First-principles data

We ran rev-vdW-DF2 with spin-orbit coupling on two-layer CdBr2 with antiparallel alignment and atomic planes ordered AbC AcB from bottom to top (sites lettered from the bottom, anions in capitals) (remark: not checked against measurements) and found that its valence band maximum relative to the vacuum above (at Γ) is -7.148 eV, its share of the valence band maximum on layer 1 from the bottom is 53 %, its share of the valence band maximum on layer 2 from the bottom is 47 %, its conduction band minimum relative to the vacuum above (at Γ) is -4.398 eV, its share of the conduction band minimum on layer 1 from the bottom is 50 % and its share of the conduction band minimum on layer 2 from the bottom is 50 %.
When an antiparallel bilayer of H-WTe2 on PtS2 in AbC BaB stacking (sites lettered from the bottom, anions in capitals, strained to a common lattice) is calculated with r2SCAN+rVV10 (remark: not checked against measurements), the valence band maximum relative to the vacuum above (at K) is -4.873 eV, the share of the valence band maximum on layer 1 from the bottom is 2 %, the share of the valence band maximum on layer 2 from the bottom is 98 %, the conduction band minimum relative to the vacuum above (at 0.70 of the way from Γ to K) is -4.418 eV, the share of the conduction band minimum on layer 1 from the bottom is 97 % and the share of the conduction band minimum on layer 2 from the bottom is 3 %.
When two-layer MgBr2 with antiparallel alignment and atomic planes ordered AbC AcB from bottom to top (sites lettered from the bottom, anions in capitals) is calculated with r2SCAN+rVV10 (remark: not checked against measurements), the valence band maximum relative to the vacuum above (at Γ) is -7.724 eV, the share of the valence band maximum on layer 1 from the bottom is 45 % and the share of the valence band maximum on layer 2 from the bottom is 55 %.
When a heterobilayer of parallel GaSe-type AlS stacked on HfS2 in the AbC BccB configuration (sites lettered from the bottom, anions in capitals, strained to a common lattice) is calculated with rev-vdW-DF2 with spin-orbit coupling (remark: not checked against measurements), the valence band maximum relative to the vacuum above (at 0.30 of the way from Γ to K) is -6.306 eV, the share of the valence band maximum on layer 1 from the bottom is 14 %, the share of the valence band maximum on layer 2 from the bottom is 86 %, the conduction band minimum relative to the vacuum above (at M) is -5.356 eV, the share of the conduction band minimum on layer 1 from the bottom is 100 % and the share of the conduction band minimum on layer 2 from the bottom is 0.00 %.
We ran DFT (PBEsol) on an α-In2Se3-type monolayer of AlInSeTe2 (Te-Al-Se-In-Te from the bottom) (relaxed from a polar start, fourfold metal below and sixfold above) (remark: not checked against measurements) and found that its valence band maximum relative to the vacuum above is -5.342 eV and its conduction band minimum relative to the vacuum above is -4.612 eV.
When HfSSe stacked AbC AcB on a HfSe2 layer, its S side down and Se side up (S-Hf-Se) (sites lettered from the bottom, anions in capitals, strained to a common lattice) is calculated with rev-vdW-DF2 with spin-orbit coupling (remark: not checked against measurements), the valence band maximum relative to the vacuum above (at Γ) is -5.362 eV, the share of the valence band maximum on layer 1 from the bottom is 99 %, the share of the valence band maximum on layer 2 from the bottom is 1 %, the conduction band minimum relative to the vacuum above (at M) is -5.207 eV, the share of the conduction band minimum on layer 1 from the bottom is 19 % and the share of the conduction band minimum on layer 2 from the bottom is 81 %.
When the PtSSe/GaS (top/bottom) heterobilayer, AbbA BcA, PtSSe layer sequence S-Pt-Se from below (sites lettered from the bottom, anions in capitals, strained to a common lattice) is calculated with rev-vdW-DF2 with spin-orbit coupling (remark: not checked against measurements), the valence band maximum relative to the vacuum above (at 0.25 of the way from Γ to K) is -5.366 eV, the share of the valence band maximum on layer 1 from the bottom is 32 %, the share of the valence band maximum on layer 2 from the bottom is 68 %, the conduction band minimum relative to the vacuum above (at 0.46 of the way from Γ to M) is -4.310 eV, the share of the conduction band minimum on layer 1 from the bottom is 5 % and the share of the conduction band minimum on layer 2 from the bottom is 95 %.
We ran rev-vdW-DF2 on SnSSe(S-Sn-Se)/SnSe2 in AbC AbC stacking, SnSSe on top and its atoms listed from the bottom (sites lettered from the bottom, anions in capitals, strained to a common lattice) (remark: not checked against measurements) and found that its valence band maximum relative to the vacuum above is -5.901 eV and its conduction band minimum relative to the vacuum above is -5.402 eV.
We ran DFT-LDA on 1L Al2SSe2 (α-In2Se3 prototype, bottom→top S-Al-Se-Al-Se) (relaxed from a polar start, fourfold metal below and sixfold above) (remark: not checked against measurements; another form is lower than the polar one) and found that its valence band maximum relative to the vacuum above is -6.453 eV and its conduction band minimum relative to the vacuum above is -5.394 eV.
When an antiparallel-stacked AlSe bilayer (GaSe structure) in AbbA/BaaB stacking (sites lettered from the bottom, anions in capitals) is calculated with r2SCAN+rVV10 (remark: not checked against measurements), the valence band maximum relative to the vacuum above (at 0.21 of the way from Γ to K) is -5.821 eV, the share of the valence band maximum on layer 1 from the bottom is 50 %, the share of the valence band maximum on layer 2 from the bottom is 50 %, the conduction band minimum relative to the vacuum above (at M) is -3.920 eV, the share of the conduction band minimum on layer 1 from the bottom is 50 % and the share of the conduction band minimum on layer 2 from the bottom is 50 %.
We ran rev-vdW-DF2 with spin-orbit coupling on 6L WS2 with layer sequence AbA–BcB–CaC–BcB–CaC–BcB (bottom to top) (sites lettered from the bottom, anions in capitals) (remark: not checked against measurements) and found that its valence band maximum relative to the vacuum above (at Γ) is -5.309 eV, its share of the valence band maximum on layer 1 from the bottom is 2 %, its share of the valence band maximum on layer 2 from the bottom is 13 %, its share of the valence band maximum on layer 3 from the bottom is 30 %, its share of the valence band maximum on layer 4 from the bottom is 30 % and its share of the valence band maximum on layer 5 from the bottom is 20 %.
We ran r2SCAN+rVV10 on a bilayer of PtSSe (S-Pt-Se from the bottom) in AbC BcA stacking (sites lettered from the bottom, anions in capitals) (remark: not checked against measurements) and found that its valence band maximum relative to the vacuum above (at 0.25 of the way from Γ to K) is -5.256 eV, its share of the valence band maximum on layer 1 from the bottom is 60 %, its share of the valence band maximum on layer 2 from the bottom is 40 %, its conduction band minimum relative to the vacuum above (at 0.75 of the way from Γ to K) is -4.215 eV, its share of the conduction band minimum on layer 1 from the bottom is 11 % and its share of the conduction band minimum on layer 2 from the bottom is 89 %.
When an antiparallel bilayer of H-WTe2 on ZrS2 in AbC BaB stacking (sites lettered from the bottom, anions in capitals, strained to a common lattice) is calculated with r2SCAN+rVV10 (remark: not checked against measurements; rough, as the gap is nearly or fully closed), the valence band maximum relative to the vacuum above (at K) is -4.953 eV, the share of the valence band maximum on layer 1 from the bottom is 0.00 %, the share of the valence band maximum on layer 2 from the bottom is 100 %, the conduction band minimum relative to the vacuum above (at M) is -4.974 eV, the share of the conduction band minimum on layer 1 from the bottom is 100 % and the share of the conduction band minimum on layer 2 from the bottom is 0.00 %.
When 2D NbOClI of NbOI2 type with alternating Cl–I bridge order and metal pairing across Cl (relaxed from a polar start) is calculated with r2SCAN meta-GGA (remark: not checked against measurements), the valence band maximum relative to the vacuum above is -6.025 eV and the conduction band minimum relative to the vacuum above is -4.962 eV.
We ran DFT-LDA on a bilayer of ZrSSe (S-Zr-Se from the bottom) on ZrS2 in AbC BcA stacking (sites lettered from the bottom, anions in capitals, strained to a common lattice) (remark: not checked against measurements) and found that its valence band maximum relative to the vacuum above is -5.873 eV and its conduction band minimum relative to the vacuum above is -5.707 eV.
When two-layer MgI2 with antiparallel alignment and atomic planes ordered AbC AcB from bottom to top (sites lettered from the bottom, anions in capitals) is calculated with optB86b-vdW (remark: not checked against measurements), the valence band maximum relative to the vacuum above is -6.480 eV and the conduction band minimum relative to the vacuum above is -2.929 eV.
We ran optB86b-vdW on a 5-layer stack of InSe in AbbA BccB CaaC AbbA CaaC stacking (sites lettered from the bottom, anions in capitals) (remark: not checked against measurements) and found that its valence band maximum relative to the vacuum above is -5.561 eV and its conduction band minimum relative to the vacuum above is -4.969 eV.
When MoSe2 under H-MoSTe (Te-Mo-S from the bottom), AbA BcB-stacked bilayer (sites lettered from the bottom, anions in capitals, strained to a common lattice) is calculated with r2SCAN+rVV10 (remark: not checked against measurements), the valence band maximum relative to the vacuum above (at Γ) is -6.130 eV, the share of the valence band maximum on layer 1 from the bottom is 1 %, the share of the valence band maximum on layer 2 from the bottom is 99 %, the conduction band minimum relative to the vacuum above (at K) is -5.537 eV, the share of the conduction band minimum on layer 1 from the bottom is 100 % and the share of the conduction band minimum on layer 2 from the bottom is 0.00 %.
When the AbbA BccB-stacked GaSe-type Ga2SeTe bilayer, upper layer Te-Ga-Ga-Se and lower layer Se-Ga-Ga-Te from the bottom (sites lettered from the bottom, anions in capitals) is calculated with optB86b-vdW (remark: not checked against measurements), the valence band maximum relative to the vacuum above is -5.561 eV and the conduction band minimum relative to the vacuum above is -4.541 eV.
We ran optB86b-vdW on a bilayer of H-MoSeTe (Se-Mo-Te from the bottom) on H-MoSeTe (Te-Mo-Se from the bottom) in AbA BcB stacking (sites lettered from the bottom, anions in capitals) (remark: not checked against measurements) and found that its valence band maximum relative to the vacuum above is -4.368 eV and its conduction band minimum relative to the vacuum above is -3.742 eV.
When a vertically stacked bilayer of SnSSe over GaSe (SnSSe ordered S-Sn-Se from below) in AbbA CaB stacking (sites lettered from the bottom, anions in capitals, strained to a common lattice) is calculated with rev-vdW-DF2 (remark: not checked against measurements), the valence band maximum relative to the vacuum above is -5.674 eV and the conduction band minimum relative to the vacuum above is -5.379 eV.
We ran rev-vdW-DF2 with spin-orbit coupling on a heterostructure of monolayer PtS2 on polar monolayer CuGaP2Se6 (√3×√3 on 1×1 cells, rotated by 30°, the polar layer strained to fit, the polar layer's dipole away from PtS2, which lies on its side without the Cu) (remark: not checked against measurements; the polarity is only the starting one, as the polar layer doesn't keep both) and found that its valence band maximum relative to the vacuum above (at K in the supercell's folded zone) is -5.478 eV, its share of the valence band maximum on layer 1 from the bottom is 98 %, its share of the valence band maximum on layer 2 from the bottom is 2 %, its conduction band minimum relative to the vacuum above (at K in the supercell's folded zone) is -4.882 eV, its share of the conduction band minimum on layer 1 from the bottom is 88 % and its share of the conduction band minimum on layer 2 from the bottom is 12 %.
When a bilayer of SnSSe (S-Sn-Se from the bottom) on SnSSe (Se-Sn-S from the bottom) in AcB AcB stacking (sites lettered from the bottom, anions in capitals) is calculated with HSE06 on r2SCAN+rVV10 geometries (remark: not checked against measurements), the valence band maximum relative to the vacuum above (at 0.08 of the way from Γ to M) is -6.584 eV, the share of the valence band maximum on layer 1 from the bottom is 50 %, the share of the valence band maximum on layer 2 from the bottom is 50 %, the conduction band minimum relative to the vacuum above (at M) is -4.927 eV, the share of the conduction band minimum on layer 1 from the bottom is 50 % and the share of the conduction band minimum on layer 2 from the bottom is 50 %.
We ran optB86b-vdW on a bilayer of GaSe-type GaInSe2 (Se-In-Ga-Se from the bottom) on ZrSe2 in AbC AccA stacking (sites lettered from the bottom, anions in capitals, strained to a common lattice) (remark: not checked against measurements) and found that its valence band maximum relative to the vacuum above is -5.547 eV and its conduction band minimum relative to the vacuum above is -4.965 eV.
When a bilayer of α-In2Se3-type In2Te3 (fourfold side down) on α-In2Se3-type In2Te3 (fourfold side up) in AcBbA BaAcB stacking (sites lettered from the bottom, anions in capitals) is calculated with r2SCAN+rVV10 (remark: not checked against measurements), the valence band maximum relative to the vacuum above (at 0.29 of the way from Γ to M) is -5.791 eV, the share of the valence band maximum on layer 1 from the bottom is 50 %, the share of the valence band maximum on layer 2 from the bottom is 50 %, the conduction band minimum relative to the vacuum above (at Γ) is -4.985 eV, the share of the conduction band minimum on layer 1 from the bottom is 50 % and the share of the conduction band minimum on layer 2 from the bottom is 50 %.
When an antiparallel bilayer of CdI2-type ZnCl2 on GaS in AbbA CbA stacking (sites lettered from the bottom, anions in capitals, strained to a common lattice) is calculated with DFT-LDA (remark: not checked against measurements), the valence band maximum relative to the vacuum above is -6.313 eV and the conduction band minimum relative to the vacuum above is -3.895 eV.
When AP-AlS/PtS2 with GaSe-type AlS above PtS2, AbC BaaB stacking (sites lettered from the bottom, anions in capitals, strained to a common lattice) is calculated with DFT-LDA (remark: not checked against measurements), the valence band maximum relative to the vacuum above is -6.002 eV and the conduction band minimum relative to the vacuum above is -4.551 eV.
We ran DFT-LDA on SnSSe stacked AbC AcB on a SnS2 layer, its S side down and Se side up (S-Sn-Se) (sites lettered from the bottom, anions in capitals, strained to a common lattice) (remark: not checked against measurements) and found that its valence band maximum relative to the vacuum above is -6.009 eV and its conduction band minimum relative to the vacuum above is -5.345 eV.
When a CuInP2S6-type monolayer of CuYP2Se6 (relaxed from a polar start, dipole pointing up) is calculated with r2SCAN meta-GGA (remark: not checked against measurements; another form is lower than the polar one), the valence band maximum relative to the vacuum above is -5.797 eV and the conduction band minimum relative to the vacuum above is -4.031 eV.
When a parallel bilayer of GeI2 in AbC BcA stacking (sites lettered from the bottom, anions in capitals) is calculated with DFT-LDA (remark: not checked against measurements), the valence band maximum relative to the vacuum above is -5.761 eV and the conduction band minimum relative to the vacuum above is -3.874 eV.
When a bilayer of MoSiGeN4 (N-Si-N-Mo-N-Ge-N from the bottom) in AbBcBbA CbBaBbC stacking (sites lettered from the bottom, anions in capitals) is calculated with HSE06 on r2SCAN+rVV10 geometries (remark: not checked against measurements), the valence band maximum relative to the vacuum above (at Γ) is -6.181 eV, the share of the valence band maximum on layer 1 from the bottom is 1 %, the share of the valence band maximum on layer 2 from the bottom is 99 %, the conduction band minimum relative to the vacuum above (at K) is -4.811 eV, the share of the conduction band minimum on layer 1 from the bottom is 100 % and the share of the conduction band minimum on layer 2 from the bottom is 0.00 %.
We ran rev-vdW-DF2 on a bilayer of α-In2Se3-type Al2Se3 (fourfold side up) on α-In2Se3-type Al2Se3 (fourfold side down) in AbBcA CaBbC stacking (sites lettered from the bottom, anions in capitals) (remark: not checked against measurements) and found that its valence band maximum relative to the vacuum above is -4.854 eV and its conduction band minimum relative to the vacuum above is -3.309 eV.